Fe2InPb (Imm2, orthorhombic) by HISS -> computed energy band gap 0.00 eV
Zr2SbS (R3m), on the lattice of Ti2SbS by r2SCAN+rVV10 -> electronic density of states near the Fermi level (within about 0.2 eV) 0.454 states/eV per atom, mean magnitude of the group velocity on the Fermi surface 6.205 10⁵ m/s
NbMo (Cmmm) by PBEsol+DMFT -> maximum PM-phase persistent d-shell moment 0.058 Bohr magnetons, maximum short-time (τ = 0) d-shell moment 1.760 Bohr magnetons, effective mass enhancement 1.094
ordered In0.5Ga0.25Al0.25P (Pm, monoclinic), uniaxial strain ∥ [010]: -3% by DFT-HSE06 -> computed smallest valence-to-conduction band gap at the same k-point 1.706 eV, total energy per atom referenced to zero strain 7.609 meV/atom, uniaxial tensile stress (negative in compression) -3.567 GPa
Ba4SbI4Cl (Immm, orthorhombic) by DFT-HSE06 -> computed energy band gap 1.91 eV
TiPd7 (Fm-3m) by DFT-PBEsol -> compression modulus 205 GPa
Mg5Y (Cmmm, orthorhombic), shear strain of +2.4% between the [001] and [100] directions by HSE12s -> computed energy band gap 0.00 eV
RhClI2 (C2/m, monoclinic) by HSE06+D3 -> mean I–neighbor distance (2 nearest neighbors) 2.633 angstrom